Simulation summary

Sn-substituted Pbca HfO2 (antipolar orthorhombic), Sn/(all cations) = 6.25%, epitaxially strained to the (001) plane of the polar phase at -2% biaxial strain, in its own lowest-energy orientation, single Hf30Sn2O64 SQS by HSE06 on r2SCAN+rVV10 geometries (remark: not checked against measurements) → computed band gap (counting any defect levels) 5.7 eV
pristine (111) facet of Rh, ordered monolayer of the phosphonic acid C4H11O3P (R-PO(OH)2 → RPO3* + H2, R = butyl), 3.22 molecules/nm², 1 per cell by rev-vdW-DF2 (remark: this kind of calculation missed its lab check; such changes were mostly too negative) → work function shift ΔΦ on coating -0.75 eV
cubic silicon carbide [F-43m], Si vacancy at the C-type core of the pure-edge Lomer dislocation, Burgers vector 1/2⟨110⟩, line along ⟨110⟩, glide plane (001), core structure: 5/7 ring, one defect per 12.3 Å of line by r2SCAN (remark: this method missed its lab check in Si; the crystal between the cell's cores is strongly sheared; a neighbour fills the vacancy at the core or in the bulk) → E_b to the dislocation (E_b > 0 attractive), E_F at midgap, q_core = +1, q_bulk = +2 2.89 eV, binding energy to the dislocation in charge state +2 (positive = attractive) 2.01 eV, binding energy to the dislocation in charge state +1 (positive = attractive) 3.06 eV
adsorbate-free GaSb(110), etch step (*Sb)2(*SbF)GaF → the surface without it + GaF(g) (GaF leaving; once the site has reacted with 1 F2), surface area of 1.58 nm² per cell by HSE06-D3(BJ)//r2SCAN+rVV10 (remark: not checked against measurements) → reaction energy with the separated products as the final state 2.01 eV, product desorption energy 1.02 eV
equilibrium between [Mo(H2O)6]³⁺ + C6H5O7³⁻ and [Mo(C6H5O7)(H2O)3] + 3 H2O in water, ligand, in any protonation state: citrate by r2SCAN-D4/SMD//B3LYP-D4 with 12 explicit outer waters (remark: the same calculation in ωB97M-V/SMD missed its lab check; the method's mean absolute error on like measurements is 2.9 log units) → log10 of the complex formation constant at 25 °C 20.5
monoclinic hafnia, Si-Sr pair (Si_Hf–Sr_Hf), net charge -2 e by r2SCAN (remark: such values missed their lab check) → O 1s binding energy shift from the defect-free crystal in the initial-state approximation, for one atom 1.4 Å from the defect centre (lower value of 2 site types at this distance) -0.37 eV, initial-state chemical shift of the oxygen 1s binding energy, referenced to the perfect lattice, for the atom with the higher value of 2 distinct kinds lying 1.4 Å from the centre of the defect -0.23 eV, O 1s initial-state CLS (binding-energy scale, perfect-crystal reference) of one atom at a distance of 2.4 Å from the defect centre 0.12 eV, O 1s initial-state CLS (binding-energy scale, perfect-crystal reference) of one atom at a distance of 2.7 Å from the defect centre -0.59 eV, O 1s initial-state CLS (binding-energy scale, perfect-crystal reference) of one atom at a distance of 2.8 Å from the defect centre -1.14 eV, O 1s initial-state CLS (binding-energy scale, perfect-crystal reference) of one atom at a distance of 3.0 Å from the defect centre 0.07 eV
the reaction MoH2(cyclo[CCHCHCHCH])(Cp)* → MoH2(Cp)* + cyclo[CCHCHCHCH]* on Mo(111) by harmonic transition-state theory on rev-vdW-DF2 (remark: this method missed its lab check on barriers; an adsorbate's ring lies on the surface, and has nearly left its metal) → log10 of the forward rate constant in s⁻¹ at 200 °C 7.3, log10 of the forward rate constant in s⁻¹ at 300 °C 8.3, log10 of the forward rate constant in s⁻¹ at 400 °C 9.0
amorphous In-Ga-Zn-O (In:Ga:Zn = 3:1:1), O atom (bonded to 1 In, 1 Ga and 1 Zn; 3.92 Å from the defect) at an O vacancy holding one H (charge -1; as H on metal; the missing O was bonded to 2 In and 2 Zn; nearest metals Zn at 1.7 Å, Zn at 1.9 Å, In at 2.4 Å, Zn at 2.5 Å and Ga at 3.2 Å) by LAK on r2SCAN geometries (remark: such values missed their lab check; a learned potential made the glass; it may ionize in a larger cell; metals trap two of the electrons, and in HSE06 such forms are almost never as stable as charge +1; includes a lasting rearrangement of the glass) → ¹⁷O C_Q -3.59 MHz
cubic aluminum antimonide [F-43m], Te_Sb at the Sb core of the 90° Shockley partial dislocation, Burgers vector 1/6⟨112⟩, line along ⟨110⟩, glide plane (111), core structure: glide set, with the double-period reconstruction, one defect per 17.5 Å of line by r2SCAN → d_NN(Te), bulk, q = +1 2.77 Å, q_Löwdin(Te), bulk, defect charge +1 0.12 e
(010) β-Ga2O3 hydroxylated to 5.8 bridging and 5.8 terminal OH/nm², C atom (in C9H21O3Ti; bonded to 3 H and C; one of 6 alike) of the adsorbed product of the step O-H* + Ti(OiPr)4 → O-Ti(OiPr)3* + iPrOH, adsorbate coverage of 0.73 per nm² by r2SCAN ΔSCF on r2SCAN+rVV10 geometries (remark: its lab check passed, but had no case like this; the product may have lower forms) → C 1s binding energy (referenced to the vacuum level of the adsorbate-free surface, calibrated to one measured line) 289.85 eV
amorphous W39Si23N38 with one W atom replaced by Ru, average over sites by RPBE on r2SCAN geometries (remark: not checked against measurements; a learned potential made the glass; some hops differ from the host atom's; sites were chosen for an easy hop of the host's atom) → binding energy to a neighboring W vacancy (positive = attractive) 0.16 eV
Si on Ga's site with added H near the interface of Al2O3 on cation-terminated In0.5Ga0.5As(001), 3.7 Å inside In0.5Ga0.5As from interface 1, the cation-terminated top In0.5Ga0.5As (001) surface capped by Al2O3 by r2SCAN (remark: one site in one model; the passivant doesn't stay bonded at the defect; includes a wider rearrangement of the stack; not checked against measurements) → ΔE(passivation) with H2 molecules as the source or sink of atoms, for ε_F at midgap in In0.5Ga0.5As (negative values exothermic) 0.70 eV
monoclinic YAl3N4 [Cm], substitutional Cd impurity at the Al site (Cd_Al), ordered alloy, Wyckoff position 2a, coordinated by 4 N at an average distance of 1.96 Å by HSE06 (remark: not checked against measurements) → zero-phonon line energy E_ZPL for capture of an electron by the defect with charge 0 3.09 eV, relaxation energy for electron capture in charge state 0 0.55 eV, mean energy of the phonons coupled to electron capture by a center of charge 0 64 meV, Huang–Rhys factor (lower bound) for electron capture in the 0 charge state 8.7, classical electron capture barrier for charge state 0 2.90 eV, photoluminescence peak energy for radiative recombination of a conduction-band electron with the defect in charge state 0 2.54 eV
the reaction Mo(N(CH3)2)4* → Mo(CH3NCH2)(N(CH3)2)3* + H* on Si-terminated tetragonal MoSi2(112) precovered with 3.6 N(CH3)2 per nm², 1.65 nm² cell by harmonic transition-state theory on rev-vdW-DF2 (remark: this method missed its lab check on clean surfaces' barriers; may be too fast, as any rise to the separated fragments isn't counted) → log10 of the forward rate constant in s⁻¹ at 200 °C 3.1, log10 of the forward rate constant in s⁻¹ at 300 °C 4.8, log10 of the forward rate constant in s⁻¹ at 400 °C 6.0, base-10 logarithm of the reaction probability per incident gas molecule at 300 °C, if not blocked by the layer -7.8
low-cristobalite SiO2(101) covered with OCH3 at an areal density of 4.9 nm⁻², surface O atom (bonded to C and Si, and to Al of the adsorbate; 0.9 Å below the adsorbate-free surface's top heavy atom) beside reacted AlCl3 (split into AlCl2 (on O) and CH3Cl (with CH3 from the slab, with no bond to the surface)), adsorbate coverage of 0.61 per nm² by r2SCAN on r2SCAN+rVV10 geometries (remark: other products may be lower) → ground-state QTAIM charge of O -1.43 e, Q_Bader of O (final state, incl. core-hole charge) -0.83 e
pristine GaN(10-10) after adsorption of 2.0 HBr/nm², reaction HBr(g) → HBr(surface, split or whole), surface area of 0.99 nm² per cell by r2SCAN+rVV10 (remark: not checked against measurements) → coverage-averaged reaction energy, 0 → this coverage -3.47 eV, mean energy of reaction for raising the coverage from 1.0 per nm² to this value -3.66 eV
the gas-phase protolysis Ti(CH3)(NH2)Cp2 + NH3 → Ti(NH2)2Cp2 + CH4 by ωB97X-D3(BJ) → length of the newly formed Ti–N bond in the first product 1.96 Å, Mayer bond order of the first product's new titanium–nitrogen bond 1.12, charge on Ti in the first product from Hirshfeld population analysis 0.38 e, length of the newly formed H–C bond in the second product 1.10 Å, Mayer bond order (MBO) of the newly formed H–C bond in the second product 1.00
cleavage of the Ge–Si bond by aqueous F⁻ in the GeH2(SiH3)-SiH3 cluster model of SiGe, 1 further explicit water, etchant at 1 mol/L, direct path with no adduct by ωB97M-V/SMD//B3LYP-D4 (remark: this method missed its lab check; with so few waters the barrier may be far off; ωB97M-V's barriers for Ge and SiGe are far above those from measured etch rates) → ΔG‡ component at 25 °C from the electronic energy in vacuum -19.3 kJ/mol, continuum solvation contribution to ΔG‡ at 25 °C 123.3 kJ/mol, ZPE contribution to ΔG‡ at 25 °C -9.3 kJ/mol, ΔH‡_thermal (25 °C, excl. ZPE) 1.6 kJ/mol, -TΔS term in the Gibbs free energy barrier at 25 °C 37.8 kJ/mol
gaseous HfC20H40O5, the monomer of Hf2(thd)2(OiPr)6, from the crystal with space group P-1, 1 formula unit per primitive cell, an ordered model of a disordered crystal by rev-vdW-DF2 → electric dipole moment 3.02 D, lowest harmonic frequency 8 1/cm
gaseous YCp2H⁻, doublet, anion of: bis(cyclopentadienyl)hydridoyttrium by ωB97X-D3(BJ) → distance from the Y centre to the nearest ligand C atom 2.620 Å, longest center-to-ligand Y–C distance 2.674 Å, yttrium–hydrogen distance (centre to ligand) 2.046 Å, θ(Cp-Y-Cp) 129 °, angle at Y between the Cp ring center and H 106 °
In-doped 4H-SiC (P6₃mc, 0.781% of Si sites substituted, 3.8×10²⁰ cm⁻³), neutral dopants periodically arranged on hexagonal sites (4 C neighbors, symmetry 3m), undoped lattice constants from r2SCAN, SOC omitted by TASK on r2SCAN geometries (remark: not checked against measurements; another form is close in energy, and other methods may prefer it; its carriers are neither clearly free nor bound; the valence band edge is ill-defined) → dopant-induced shift ΔE of the lowest-lying sublevel of the minority-spin valence-band edge -0.085 eV, spectral weight of the lowest minority-spin level formed by the splitting of the top of the valence band 54 %, doping-induced energy shift of the second-lowest VBM sublevel, minority spin 0.172 eV, VBM spectral weight in the second lowest of its split levels (minority spin) 41 %
Si3H8* → SiH3SiHSiH3* + H* step on Si-terminated CoSi2(111) at an N,N'-diisopropylacetamidinate (iPr-amd) precoverage of 1.3 nm⁻², 1.49 nm² cell, iPr-amd: N,N'-diisopropylacetamidinate by r2SCAN+rVV10//rev-vdW-DF2 (remark: the same calculation in rev-vdW-DF2 missed its lab check on clean surfaces' barriers) → activation barrier relative to the adsorbed reactant 0.53 eV, transition-state level on the energy profile, with the gas-phase reactant as zero 0.14 eV
bixbyite indium(III) oxide, substitutional Cr impurity at the In site (Cr_In), charge +2, spin 1/2, on the In site with 6 O at a mean 2.19 Å, about C2 symmetry, nucleus: O with 1 Cr at 1.82 Å and 3 In at 2.32 to 2.36 Å, 1.82 Å from the atom with the most spin, mean of 2 alike by HSE06 → ¹⁷O A-tensor eigenvalue of smallest magnitude 8.12 MHz, oxygen-17 hyperfine interaction tensor eigenvalue with the middle absolute value 9.55 MHz, largest-magnitude principal value of the ¹⁷O hyperfine tensor -18.0 MHz, core correction A_1c to the ¹⁷O Fermi-contact hyperfine coupling 0.89 MHz
second transition state in the aqueous oxidation of the Si-Si bond of Si(NH2)3-SiH3 (a cluster model of silicon-rich nitride) by HO2⁻, 3 further explicit waters, etchant at 1 mol/L, multistep oxidation; at this point: Si-O forms, Si-Si breaks and O-O breaks by B3LYP-D4/C-PCM → length of the Si–Si bond to the leaving group 2.535 Å, modulus of the imaginary frequency ω_i 336 1/cm
non-crystalline Al2O3 layer over a non-crystalline In3GaZn2O8 underlayer, O vacancy with added S (charge +4; 1.3 Å into the amorphous In3GaZn2O8 from the interface; nearest its centre are S at 0.0 Å, O at 1.6 Å and O at 1.7 Å) in a stack by PBEsol on HSE06 geometries (remark: atoms' shifts narrowly missed their lab check; one small model of the interface; includes a wider rearrangement of the stack; atoms move off their sites; the passivant doesn't stay bonded at the defect) → defect-induced initial-state ΔE_B(Al 2p) for one atom at a distance of 3.0 Å from the defect center 0.91 eV, initial-state O 1s core-level shift (CLS) in binding energy due to the defect for a single atom at 3.1 Å from its centre (lower in value of 2 inequivalent sites there) 0.75 eV, defect-induced O 1s BE shift without final-state effects (one atom 3.1 Å from the defect center, higher signed value of the 2 site types there) 0.91 eV, defect-induced initial-state ΔE_B(O 1s) for one atom at a distance of 3.3 Å from the defect center 0.88 eV, defect-induced initial-state ΔE_B(Ga 2p) for one atom at a distance of 3.3 Å from the defect center 0.77 eV, defect-induced initial-state ΔE_B(Al 2p) for one atom at a distance of 3.4 Å from the defect center 0.74 eV
polar orthorhombic (Pca21) HfO2 with Se on 1.56% of the anion sites, stress-free, Hf32O63Se cell, lowest unconstrained path found for polarization reversal in 32 formula units by r2SCAN+rVV10 → volume per cation site (TS) 33.48 Å³, computed band gap (at the transition state) 3.7 eV
a free-standing (100) film of 6 cation layers cut from polar orthorhombic (Pca21) ZrO2, polar axis c, 1×2 cell, bare, doped with 2 Sc for Zr and 1 O vacancy per 51 Å² cell, dopants in the outermost cation layer by one-shot HSE06 on r2SCAN+rVV10 orbitals and geometries (remark: not checked against measurements; the doped film is only metastable) → ΔE_sol for host + bixbyite Sc2O3 → Sc-doped host + monoclinic ZrO2 0.054 eV per Sc
gaseous 4-MeC6H4NH2, name: 4-methylaniline by binary-encounter-Bethe (BEB) theory on G0W0 levels//ωB97X-D3(BJ) (remark: not checked against measurements) → peak position of the electron-impact ionization cross section 72 eV
Cu-substituted ZnSe (F-43m, Zn-site dopant fraction 6.25%, dopant concentration 1.4×10²¹ cm⁻³), non-SOC calculation, ordered array of neutral impurities, host at its undoped r2SCAN lattice constants by HSE06 on r2SCAN geometries (remark: not checked against measurements) → dopant-induced shift ΔE of the lowest-lying sublevel of the minority-spin valence-band edge -0.503 eV, spectral weight of the lowest minority-spin level formed by the splitting of the top of the valence band 19 %, doping-induced energy shift of the second-lowest VBM sublevel, minority spin 0.378 eV, VBM spectral weight in the second lowest of its split levels (minority spin) 79 %
the reaction CH3OH* → CH3O* + H* on Ir(111) precovered with 9.7 O per nm², 1.03 nm² cell by RPBE//rev-vdW-DF2 (remark: the barrier may be too high, as the path starts above the reactants' lowest state; the layer rearranges into a higher form than its reference, and a lower one may exist; the search may have missed a lower arrangement of the layer) → transition-state level on the energy profile, with the gas-phase reactant as zero 1.63 eV, transition-state destabilization relative to the clean surface, both energies referenced to the gas (positive = less stable) 0.87 eV
amorphous In-Ga-Zn-O (In:Ga:Zn = 1:4:1), O atom (bonded to 1 In and 2 Ga; to 2 In and 2 Ga without the defect; 3.57 Å from the defect) at an O vacancy holding one H (charge -1; as H on metal; the missing O was bonded to 1 In and 2 Ga; nearest metals In at 1.8 Å, Ga at 1.8 Å, Ga at 2.4 Å, Ga at 3.2 Å and Ga at 3.3 Å) by HSE06 on r2SCAN geometries (remark: such values missed their lab check; a learned potential made the glass; metals trap two of the electrons, and in HSE06 such forms are almost never as stable as charge +1) → ¹⁷O C_Q 3.37 MHz
amorphous Ga-Zn oxide (Ga:Zn = 5:1), O atom (bonded to 3 Ga at 1.84 to 1.88 Å), defect-free, quenched sample 6 by HSE06 on r2SCAN geometries (remark: such values missed their lab check; a learned potential made the glass) → ¹⁷O C_Q 5.68 MHz